First-principles data

GGA-PBEsol run on Lu₆NbO₁₂ in R-3 finished: atomic volume = 12.6 Å3/atom
GGA-PBEsol run on chalcopyrite BeGeN₂ finished: n_∞ (orientational average) = 2.298, double refraction (n_e − n_o) = 0.017
HSE run on Sc₂SbBi in P6₃/mmc, biaxially strained by +1% in the (0001) plane finished: calculated E_g = 0.00 eV
PET-OMat-S (machine-learned potential) run on WNb₂C₂Si in P6₃/mmc finished: ΔH_f = -0.29 eV/atom